Crystal & System & Method & Remark & Transition-state energy relative to the separately adsorbed reactants [eV] \\
\hline
the reaction N(CH3)2* + NH3* → HN(CH3)2* + NH2* on Mo/N-terminated β-Mo2N(001) & - & r2SCAN+rVV10//rev-vdW-DF2 & the same calculation in rev-vdW-DF2 missed its lab check; the program warned about an electronic state & 0.11 \\
CH$_3$N(C)CH$_2$C(CH$_2$)O* + O* -> CH$_3$N(C)CH$_2$C(CH)O* + OH* on Ni (111) & - & optB88-vdW//rev-vdW-DF2 & the same calculation in rev-vdW-DF2 missed its lab check & 1.26 \\
reaction Ni(iPr-amd)* + H* → Ni* + HiPr-amd* on Al/Ni-terminated NiAl(110) & HiPr-amd: N,N'-diisopropylacetamidine, iPr-amd: N,N'-diisopropylacetamidinate & RPBE//rev-vdW-DF2 & the saddle is only one stage's, and another may be higher; a much lower path may exist; DFT didn't follow the whole path & 1.54 \\
the reaction Cu(Cp)* + H* → Cu* + CpH* on Cu(111) & - & RPBE//rev-vdW-DF2 & only an estimate, as no saddle converged & 1.87 \\
elementary step NH(ads) + O(ads) → OH(ads) + N(ads) on Mo(110) & - & r2SCAN+rVV10//rev-vdW-DF2 & the same calculation in rev-vdW-DF2 missed its lab check & 1.66 \\
reaction step from WOCl$_4$* and BH$_2$* to WOCl$_3$* and BH$_2$Cl* on the W(110) facet & - & r2SCAN+rVV10//rev-vdW-DF2 & the same calculation in rev-vdW-DF2 missed its lab check; only an estimate, as no saddle converged; further bonds break past the saddle & 0.60 \\
reaction Ir(EtCp)(cod)* + O* → Ir(EtCp)* + cyclo[CH(O)CH2CH2CHCHCH2CH2CH]* on Ir(111) & cod: 1,5-cyclooctadiene & r2SCAN+rVV10//rev-vdW-DF2 & the same calculation in rev-vdW-DF2 missed its lab check; the path may rise further; only an estimate, as no saddle converged & 0.23 \\
CH$_2$C(C)C(CH$_2$)CH$_2$* + O* -> CH$_2$C(C)C(CH)CH$_2$* + OH* on Ru (10$\bar{1}$5) & - & r2SCAN+rVV10//rev-vdW-DF2 & the same calculation in rev-vdW-DF2 missed its lab check & 1.77 \\
RhCl(PF3)2 + Si → Rh(PF3)2 + SiCl reaction with all species adsorbed on Rh(111) & - & optB88-vdW//rev-vdW-DF2 & the same calculation in rev-vdW-DF2 missed its lab check; the saddle is only one stage's, and another may be higher; DFT didn't follow the whole path & 0.28 \\
the reaction RhCl* + H* → Rh* + HCl* on Al/Rh-terminated RhAl(110) & - & rev-vdW-DF2 & this method missed its lab check & 1.50 \\
the reaction CoCl2* + SiH3* → CoCl* + SiH3Cl* on Co/Si-terminated CoSi(100) & - & optB88-vdW//rev-vdW-DF2 & the same calculation in rev-vdW-DF2 missed its lab check & 0.82 \\
surface reaction Ti(CH$_3$)Cl$_3$* + AlI$_2$* → Ti(CH$_3$)Cl$_2$* + AlClI$_2$* on the Al-terminated γ-TiAl(110) surface & - & rev-vdW-DF2 & this method missed its lab check & 0.44 \\